Computed values

Formula & System & Method & Remark & Result \\
\hline
the gas-phase ligand exchange HfF4 + BCl3 → HfClF3 + BCl2F & - & PW6B95-D3(BJ)//ωB97X-D3(BJ) & not checked against measurements & TS enthalpy at 298 K relative to separated reactants (singlet pathway, step 1 of 2) -10.0 kJ mol⁻¹ \\
gas-phase ligand exchange Nb((CH3)3CN)(N(CH3)2)3 + BCl3 → Nb((CH3)3CN)(N(CH3)2)2Cl + BCl2N(CH3)2 & - & PBE0-D3(BJ)//ωB97X-D3(BJ) & not checked against measurements & TS enthalpy at 298 K relative to separated reactants (singlet pathway, step 2 of 2) -142.8 kJ mol⁻¹ \\
the gas-phase ligand exchange Ir(acac)(cod) + Al(CH3)3 → Ir(CH3)(cod) + Al(acac)(CH3)2 & acac: acetylacetonate, cod: 1,5-cyclooctadiene & PBE0-D3(BJ)//ωB97X-D3(BJ) & not checked against measurements; a lower saddle may exist & TS enthalpy at 298 K relative to separated reactants (singlet pathway, step 1 of 2) -50.0 kJ mol⁻¹ \\
reaction Ta(N(CH$_{3}$)$_{2}$)5(g) + SiH$_{2}$Cl$_{2}$(g) → Ta(N(CH$_{3}$)$_{2}$)4(SiHCl$_{2}$)(g) + HN(CH$_{3}$)$_{2}$(g) & - & r2SCAN-D4//ωB97X-D3(BJ) & not checked against measurements & TS enthalpy at 298 K relative to separated reactants (singlet pathway, step 2 of 2) 89.1 kJ mol⁻¹ \\
metathesis reaction Co(CH$_{2}$CHCH$_{2}$)(CO)$_{3}$ + BCl$_{3}$ → CoCl(CO)$_{3}$ + BCl$_{2}$CH$_{2}$CHCH$_{2}$ in the gas phase & - & r2SCAN-D4//ωB97X-D3(BJ) (ωB97X-V for some structures) & not checked against measurements; part of the path wasn't followed, so the barrier may be higher & TS enthalpy at 298 K relative to separated reactants (singlet pathway, step 2 of 2) 22.7 kJ mol⁻¹ \\
metathesis reaction RhF$_{6}$ + In(CH$_{3}$)$_{3}$ → Rh(CH$_{3}$)F$_{5}$ + In(CH$_{3}$)$_{2}$F in the gas phase & - & r2SCAN-D4//ωB97X-D3(BJ) & not checked against measurements; DFT didn't confirm the whole path & quartet-path TS enthalpy at 298 K, elementary step 2 of 2, from separated reactants -225.9 kJ mol⁻¹ \\
gas-phase ligand transfer Pt(CH$_{3}$)$_{2}$(1,5-cod) + SiH$_{2}$Cl$_{2}$ → PtH(CH$_{3}$)(1,5-cod) + SiHCl$_{2}$CH$_{3}$ & cod: 1,5-cyclooctadiene & PW6B95-D3(BJ)//ωB97X-D3(BJ) & not checked against measurements; part of the path wasn't followed, so the barrier may be higher & TS enthalpy at 298 K relative to separated reactants (singlet pathway, step 2 of 2) 44.8 kJ mol⁻¹ \\
gas-phase reaction Ru(C2H5)Cp(CO)2 + C6H5OH → Ru(OC6H5)Cp(CO)2 + C2H6 & second reactant: a molecular model of a phenolic hydroxyl; surface modeled: an oxidised carbon mask, or a resist & PW6B95-D3(BJ)//ωB97X-D3(BJ) & not checked against measurements & TS enthalpy at 298 K relative to separated reactants (singlet pathway, step 2 of 2) 82.0 kJ mol⁻¹ \\
metathesis reaction TiBr$_{4}$ + TiCl$_{4}$ → TiBr$_{3}$Cl + TiBrCl$_{3}$ in the gas phase & - & r2SCAN-D4//ωB97X-D3(BJ) & not checked against measurements & TS enthalpy at 298 K relative to separated reactants (singlet pathway, step 1 of 2) 18.5 kJ mol⁻¹ \\
bimolecular oxidative-addition reaction between RhCl(PF₃)(g) and H₂S(g) producing RhH(SH)Cl(PF₃)(g) & - & PW6B95-D3(BJ)//ωB97X-D3(BJ) & the same calculation in ωB97M-V missed its lab check on activation energies; part of the path wasn't followed, so the barrier may be higher & enthalpy of activation at 298 K measured from the separated reactants along the singlet path -91.0 kJ mol⁻¹ \\
gas-phase ligand exchange Rh(acac)(cod) + SiCl$_{4}$ → Rh(cod)Cl + SiCl$_{3}$OC(CH$_{3}$)(CHC(CH$_{3}$)(O)) & acac: acetylacetonate, cod: 1,5-cyclooctadiene & ωB97M-V//ωB97X-D3(BJ) & not checked against measurements & TS enthalpy at 298 K relative to separated reactants (singlet pathway, step 2 of 2) 10.8 kJ mol⁻¹ \\
gas-phase proton-transfer reaction Ta(OH)$_{2}$I$_{3}$ + H$_{2}$O → Ta(OH)$_{3}$I$_{2}$ + HI & - & CCSD(T)//ωB97X-D3(BJ) & the same calculation in ωB97M-V missed its lab check on activation energies; its basis overbinds saddles with such heavy atoms, so the barrier is probably too low & TS enthalpy at 298 K relative to separated reactants (singlet pathway, step 1 of 2) -8.1 kJ mol⁻¹ \\
the gas-phase ligand exchange Nb(N(CH3)2)5 + BH3 → NbH(N(CH3)2)4 + BH2N(CH3)2 & - & ωB97M-V//ωB97X-D3(BJ) & not checked against measurements & TS enthalpy at 298 K relative to separated reactants (singlet pathway, step 2 of 2) -116.2 kJ mol⁻¹ \\
gas-phase protolysis Ru(dmpd)2 + HI → Ru(dmpd)I + Hdmpd & Hdmpd: 2,4-dimethyl-1,3-pentadiene, dmpd: 2,4-dimethylpentadienyl & PW6B95-D3(BJ)//ωB97X-D3(BJ) & the same calculation in ωB97M-V missed its lab check on activation energies & TS enthalpy at 298 K relative to separated reactants (singlet pathway, step 1 of 2) 0.9 kJ mol⁻¹ \\
the gas-phase ligand exchange Rh(acac)(cod) + Al(CH3)2Cl → Rh(cod)Cl + Al(acac)(CH3)2 & acac: acetylacetonate, cod: 1,5-cyclooctadiene & r2SCAN-D4//ωB97X-D3(BJ) & not checked against measurements & TS enthalpy at 298 K relative to separated reactants (singlet pathway, step 2 of 2) -73.9 kJ mol⁻¹ \\
gas-phase reaction Ru(C2H5)Cp(CO)2 + SiH3OH → Ru(OSiH3)Cp(CO)2 + C2H6 & second reactant: a molecular model of a lone silanol, in its smallest model; surface modeled: silica & r2SCAN-D4//ωB97X-D3(BJ) & not checked against measurements & TS enthalpy at 298 K relative to separated reactants (singlet pathway, step 2 of 2) 79.3 kJ mol⁻¹ \\
gas-phase CH$_{4}$ activation by Ru(CH$_{2}$CHCH$_{2}$)$_{2}$ through oxidative addition to yield RuH(CH$_{2}$CHCH$_{2}$)$_{2}$(CH$_{3}$) & - & ωB97M-V//ωB97X-D3(BJ) & this method missed its lab check on activation energies & TS enthalpy at 298 K relative to separated reactants (singlet pathway, step 2 of 2) 27.0 kJ mol⁻¹ \\